DFT results

Al5InN3As3 [Cm, No. 8], neutral point defect V_N (next to 4 Al), 36-atom simulation cell, with respect to the elemental phases by DFT-PBEsol => E_f 2.37 eV
HfNb2Sn intermetallic [P21/m, No. 11], (100) slab, film 12.7 angstroms in thickness by DFT-PBEsol => average DOS within approximately ±0.2 eV of the Fermi level 0.958 states/eV per atom
CaPdAlSi2 [I-4m2], Ga substituting for Si, 1 in 18 by DFT-r2SCAN => a 4.081 Å, unit-cell parameter c 10.58 Å, ⟨dNN⟩ (dopant site, 5-fold coordination) 2.532 Å, relative change in mean atomic volume 0.347 %
palladium niobium sulfide PdNb2S6 [C2/m, No. 12], point defect Bi_S (site 2 of 3), 1 of 18 replaced by rVV10 => average DOS within approximately ±0.4 eV of the Fermi level 0.301 states/eV per atom
manganese iron boride MnFeB8 [P2/m, No. 10] by DFT-HSE06 => bulk modulus B 292 GPa
scandium indium sulfide Sc2InS [R-3m, No. 166] by MACE-MPA-0 (machine-learned potential) => bulk modulus B 76 GPa
ordered Cd0.5Zn0.5S (100) [P-4m2, No. 115], film 9.8 angstroms in thickness by DFT-PBEsol => specific surface energy 0.47 J/m^2
strontium copper phosphide SrCuP [P-6m2, No. 187], (11-20) slab, film 6.1 angstroms in thickness by DFT-HSE06 (remark: doubtful: it includes the strain energy of another functional's geometry) => specific surface energy 0.96 J/m^2
MnSr2O3F [P4/nmm, No. 129] by DFT-PBEsol (remark: not the ground state) => frequency of the lowest Γ-point optical mode (negative values denote imaginary frequencies) 54.09 cm⁻¹
TaNb2WC3 [R3m], neutral Ta vacancy, 28-atom cell by DFT-PBEsol => average DOS within approximately ±0.4 eV of the Fermi level 0.450 states/eV per atom
AlIn3N2P2 [Pmm2, No. 25], neutral point defect P_Al, 32-atom simulation cell, with respect to the elemental phases by PET-MAD-S 1.6 (machine-learned potential) => E_f 1.96 eV
MoRuIr6Co4 [P-1] by PBEsol+DMFT => maximum long-time d-shell magnetic moment in the paramagnetic phase 0.431 μ_B, maximum instantaneous local moment of a d shell 1.759 μ_B, quasiparticle mass enhancement 1.438
SrPt3 [R-3m], neutral Sr vacancy (20-fold site), 36-atom cell by DFT-r2SCAN => average DOS within approximately ±0.4 eV of the Fermi level 0.560 states/eV per atom
Y2PdGa7 [P4mm], neutral Y vacancy (next to 16 Ga), 30-atom cell, from the pure elements by DFT-HSE06 (remark: doubtful: it includes the strain energy of another functional's geometry) => E_f 2.86 eV
PtAuGa2 intermetallic [P-3m1, No. 164] by HISS => average DOS within approximately ±0.4 eV of the Fermi level 0.297 states/eV per atom
zirconium titanium tantalum nitride ZrTi2TaN4 [P2/m, No. 10] by DFT (LDA) => average DOS within approximately ±0.4 eV of the Fermi level 0.414 states/eV per atom
W3VS6Se2 [Imm2], neutral Se-on-W antisite (next to 6 S), 24-atom cell by r²SCAN+D3(BJ) => average DOS within approximately ±0.4 eV of the Fermi level 0.242 states/eV per atom
Hf2WSi2 [P4/mbm] by DFT-HSE06 => average DOS within approximately ±0.4 eV of the Fermi level 0.253 states/eV per atom, shear modulus (VRH average) 120.8 GPa, Hill-averaged Young's modulus 300.0 GPa, elastic modulus C11 331.1 GPa, elastic modulus C12 169.3 GPa, elastic modulus C13 118.1 GPa
hafnium tantalum niobium carbide Hf3Ta4NbC8 [P2/m, No. 10], neutral point defect V_Ta (site 1 of 3), 32-atom simulation cell, with respect to the elemental phases by DFT-HSE06 (remark: doubtful: it includes the strain energy of another functional's geometry) => E_f 6.37 eV
Mn4CuAl5 [P4/mmm] by DFT-r2SCAN => speed of sound (shear waves, polycrystal) 3.936 km/s, Debye temperature from elastic constants 546.2 K
fluorite-type In2Au, point defect Lu_In, 1 of 16 replaced by WC => average DOS within approximately ±0.4 eV of the Fermi level 0.355 states/eV per atom
InAgGeS4 [I-4, No. 82], point defect Zn_In, 1 of 5 replaced by N12 => calculated largest energy gap near the Fermi level 1.813 eV, calculated highest occupied to lowest unoccupied eigenvalue gap 0.000 eV
In2GaAsSb2 [P-4m2] by DFT-PBEsol => calculated highest occupied to lowest unoccupied eigenvalue gap 0.000 eV
titanium vanadium nitride Ti3V2N4 [C2/m, No. 12], (001) slab, film 18.6 angstroms in thickness by DFT-HSE06 => electron work function 3.93 eV